Calculated properties

ωB97M-V/C-PCM//B3LYP-D4 predicts that Si-Sn bond breaking by F⁻(aq) in SiGeSn modeled as a Si(OH)3-SnH3 cluster (associative pathway, 3 additional explicit waters, etchant concentration 1 mol/L) (remark: this method missed its lab check) has a Gibbs energy of the reactant complex relative to the separated reactants (25 °C) of 11.2 kJ/mol, a Gibbs energy of the first transition state relative to the separated reactants (Si-F forms, 25 °C) of 27.6 kJ/mol, a Gibbs energy of the first intermediate relative to the separated reactants (adduct, 25 °C) of -0.9 kJ/mol, a Gibbs energy of the second intermediate relative to the separated reactants (with the bond broken and a new group on the center, 25 °C) of -46.9 kJ/mol, a Gibbs energy of the third transition state relative to the separated reactants (H transfer, 25 °C) of -4.8 kJ/mol and a Gibbs energy of the product complex relative to the separated reactants (25 °C) of -56.0 kJ/mol.
ωB97M-V/SMD//B3LYP-D4 with no outer waters gives the aqueous conversion of [MoO3(C2H4NO2)]⁻ (distorted trigonal bipyramidal, singlet, ligand bound by 1 O on N and 1 carbonyl O, protonated at amide N) to [MoO3(C2H4NO2)(H2O)]⁻ (octahedral, singlet, ligand bound by 1 O on N and 1 carbonyl O, protonated at amide N) (balanced by liquid water; ligand, in any protonation state: acetohydroxamate) (remark: not checked against measurements) a standard Gibbs energy change at 25 °C of 14.8 kJ/mol.
TASK on r²SCAN+rVV10 geometries gives 2H-WS2 (space group P63/mmc) with Nb replacing 3.12% of the W atoms (5.7×10²⁰ cm⁻³) (layered bulk, neutral dopants in a periodic supercell, undoped r2SCAN+rVV10 lattice parameters, without SOC) (remark: not checked against measurements) a Fermi level below the valence band edge (undoped host with as many holes in jellium) of 0.371 eV.
r²SCAN gives an O atom (bonded to 3 In and 1 Ga; 3.85 Å from the defect) at an O vacancy holding two H (charge +2; as one H on metal and a hydroxyl; the missing O was bonded to 2 In and 2 Ga; nearest metals Ga at 1.8 Å, Ga at 2.2 Å, In at 2.4 Å, In at 2.5 Å and Zn at 3.5 Å) in amorphous oxide with a metal composition of In:Ga:Zn = 4:2:3 (remark: such values missed their lab check; a learned potential made the glass) a quadrupole coupling C_Q of ¹⁷O of 1.27 MHz and a field-gradient asymmetry η of 0.36.